Computed values

Calculations on the gas-phase reaction Zr(NMe2)3(OEt) → Zr(NMe2)3(OH) + C2H4 with ωB97M(2)//PBE0-D3(BJ) (remark: not checked against measurements) yield an activation enthalpy at 298 K (one step) of 277.1 kJ/mol. With PBE0-D3(BJ), we obtain for the gas-phase reaction Pd(dmap)2 + H2O → Pd(OH)(dmap) + Hdmap (dmap: 1-dimethylamino-2-propoxo) (remark: not checked against measurements; the saddle lies below the separated products; the barrier from the reactants' complex may be much higher) an activation enthalpy at 298 K (one step, from separated reactants) of 53.6 kJ/mol and an activation entropy at 298 K and 1 bar (one step, from separated reactants) of -152 J/(mol K). With r²SCAN-D4//PBE0-D3(BJ), we obtain for the gas-phase reaction CH3NHCH2CH2N(CH3)CH3 → CH3N(CH3)CHCH2 + CH3NH2 (remark: the same calculation in ωB97M-V missed its lab check on main-group barriers) an activation enthalpy at 298 K (one step) of 254.7 kJ/mol. With CCSD(T)//PBE0-D3(BJ), we obtain for the gas-phase reaction SiH2(NEt2)2 → Si(NEt2)2 + H2 (remark: the same calculation in ωB97M-V missed its lab check) an activation enthalpy at 298 K (one step) of 296.6 kJ/mol. With PBE0-D3(BJ), we obtain for the gas-phase reaction Hf(OtBu)4 + H2S → Hf(OtBu)3(SH) + tBuOH (remark: not checked against measurements; the saddle lies below the separated products; the barrier from the reactants' complex may be much higher) an activation enthalpy at 298 K (one step, from separated reactants) of -3.8 kJ/mol and an activation entropy at 298 K and 1 bar (one step, from separated reactants) of -201 J/(mol K). Calculations on the gas-phase reaction InCl2(StBu) → InCl2(SH) + Me2C=CH2 with ωB97M-V//PBE0-D3(BJ) (remark: not checked against measurements) yield an activation enthalpy at 298 K (one step) of 200.2 kJ/mol, a Gibbs energy of activation at 298 K and 1 bar (one step) of 192 kJ/mol, a Gibbs energy of activation at 500 K and 1 bar (one step) of 188 kJ/mol and a Gibbs energy of activation at 700 K and 1 bar (one step) of 184 kJ/mol. With ωB97M-V//ωB97X-D3(BJ), we obtain for the gas-phase reaction Hf(CH3O)(MeCp)2(CH3) + HOSiH2OSiH2OH → Hf(OSiH2OSiH2OH)(CH3O)(MeCp)(CH3) + MeCpH (second reactant: a molecular model of a pair of neighbouring silanols; surface modeled: silica; MeCpH: 1-methylcyclopentadiene) (remark: not checked against measurements; a proton relay through the neighboring OH wasn't searched, and can be far lower) an activation enthalpy at 298 K (from separated reactants, singlet path) of 26.7 kJ/mol. With r²SCAN-D4//ωB97X-D3(BJ), we obtain for the gas-phase oxidative addition WCp2 + CH4 → WH(CH3)Cp2 (remark: the same calculation in ωB97M-V missed its lab check on activation energies; strong spin-orbit coupling is left out) an activation enthalpy at 298 K (from separated reactants, triplet path) of 152.0 kJ/mol. With PBE0-D3(BJ)//ωB97X-D3(BJ), we obtain for the gas-phase reaction HfCp2Cl2 + HOSiH2OSiH2OH → Hf(OSiH2OSiH2OH)CpCl2 + CpH (second reactant: a molecular model of a pair of neighbouring silanols; surface modeled: silica) (remark: not checked against measurements; a proton relay through the neighboring OH wasn't searched, and can be far lower) an activation enthalpy at 298 K (from separated reactants, singlet path) of 32.9 kJ/mol. With ωB97M-V//ωB97X-D3(BJ), we obtain for the gas-phase reaction SiCl(CH3)3 + SiH(OSiH3)3 → SiH(CH3)3 + SiCl(OSiH3)3 (second reactant: a molecular model of a hydride; surface modeled: silica) (remark: not checked against measurements) an activation enthalpy at 298 K (from separated reactants, singlet path) of 164.3 kJ/mol. With ωB97M-V//ωB97X-D3(BJ), we obtain for the formation of W(CH3O)(OH)Cl2 from WO2Cl2 and CH4 via gas-phase addition (remark: not checked against measurements; strong spin-orbit coupling is left out) an activation enthalpy at 298 K (from separated reactants, singlet path) of 389.3 kJ/mol. With CCSD(T)//PBE0-D3(BJ), we obtain for the gas-phase reaction Hf(NHMe)(NMe2)3 → HfH(NMe2)3 + HN=CH2 (remark: not checked against measurements; the saddle lies below the separated products) an activation enthalpy at 298 K (one step) of 176.3 kJ/mol.